According to PBE0-D3(BJ)/SMD//B3LYP-D4 with no outer waters, the aqueous half-reaction [Cu(OH)4]⁻ + H⁺ + e⁻ ⇌ [Cu(OH)3(H2O)]⁻ (remark: the same calculation in ωB97M-V/SMD missed its lab check; the method's mean absolute error on like measurements is 0.38 V) has an E°_red (vs. SHE) of 1.47 V.
According to harmonic transition-state theory on optB88-vdW//rev-vdW-DF2, the reaction MoOI2* → MoOI* + I* on Mo(110) precovered with 10.7 O per nm² (1.12 nm² cell) (remark: the same calculation in rev-vdW-DF2 missed its lab check on clean surfaces' barriers; the layer rearranges into a higher form than its reference, and a lower one may exist; an adsorbed state may be short-lived; the layer has a lower arrangement that the search missed; the barrier may be too high, as the path starts above the reactants' lowest state; no saddle, and the path may rise further) has a log10 of the rate constant of the forward reaction in s⁻¹ at 200 °C of -8.0, a log10 of the rate constant of the forward reaction in s⁻¹ at 300 °C of -4.5 and a log10 of the rate constant of the forward reaction in s⁻¹ at 400 °C of -2.0.
According to GGA-PBEsol, Mn substituting for Ir at the Σ3 (111)[1-10] symmetric tilt grain boundary in IrAl with the CsCl structure (Γ = 1/0.62 atoms/nm²) (remark: not checked against measurements; a lower, rearranged form isn't counted; the fracture surfaces are metastable) has a change in ideal work of separation per segregant atom, Rice-Wang thermodynamic model, segregant at its most favourable site on either fracture surface (negative if embrittling) of -1.12 eV.
At the HSE06 on r2SCAN geometries level, a Zn atom (bonded to 5 O; 3.62 Å from the defect) at interstitial H (charge +1; as a hydroxyl; nearest metals Ga at 2.4 Å, Ga at 2.5 Å, In at 2.5 Å, In at 2.6 Å and Zn at 3.3 Å) in InGaZnO4 with an amorphous structure (remark: such values missed their lab check; a learned potential made the glass) shows a ⁶⁷Zn C_Q of -18.9 MHz.
According to optB88-vdW//rev-vdW-DF2, dissociation of adsorbed CH2NH into adsorbed CH2N and an adsorbed H atom on Si-terminated MnP-type RhSi(011) (axes b < a < c) (remark: the same calculation in rev-vdW-DF2 missed its lab check) has an activation energy from the adsorbed reactant of 1.04 eV and an energy of the activated complex relative to the reactant in the gas phase of -0.43 eV.
At the PBEsol on HSE06 geometries level, Zr on Si's site next to a vacancy of Si in alpha-quartz SiO2 (P3221) (charge -1, spin 1/2, about C1 symmetry, nucleus: Zr with 6 O at 1.96 to 2.42 Å, part of the defect, 2.42 Å from the atom with the most spin) (remark: the isotropic part lacks core polarization) shows an axial hyperfine parameter b of ⁹¹Zr (defined by A∥ = a + 2b) of 0.28 MHz.
At the transition-state theory on optB88-vdW//r2SCAN+rVV10 level, the reaction O-H* + MoO2Cl2 → O-MoO2Cl* + HCl at a full inhibitor layer of acetylacetone (enol) (bound by Hacac + OH* → C5H7O2* + H2O; 3.6 per nm²) on amorphous Al2O3 with 7.2 OH per nm² (1.11 nm² cell, gas at 10 Pa) (remark: not checked against measurements; one patch of a glass that a learned potential made; the slab has a lower form; with estimated vibrations) shows an Arrhenius activation energy of the reaction from the adsorbed state at 400 °C of 1.07 eV, a log10 of the first-order rate constant for reaction of the adsorbed species, in s⁻¹, at 400 °C of 4.1, a log10 kr (reverse reaction, kr in s⁻¹) at 400 °C of 11.1, an Arrhenius desorption energy E_des of the gaseous product, T = 400 °C of 0.36 eV, a log10 of the desorption rate constant of the gaseous product in s⁻¹ at 400 °C of 12.6 and a log10 γ (γ = reaction probability per collision) at 400 °C of -9.5.
At the ωB97M-V//ωB97X-D3(BJ) level, gaseous GaFCl (name: chlorofluorogallium) shows a cation relaxation energy (E_relaxed − E_neutral geometry) of -1.22 eV and an energy of the relaxed anion relative to the anion at the neutral geometry of -0.58 eV.